Simulation summary

DFT (PBE) predicts that beta-germanium nitride (+1% (0001) biaxial strain, out-of-plane dimension fixed) has a computed bandgap energy of 1.49 eV.
PW91 gives a nanosheet of Cr1 Nb1 Se4 (biaxial in-plane strain ε = +2.4%) a computed bandgap energy of 0.00 eV.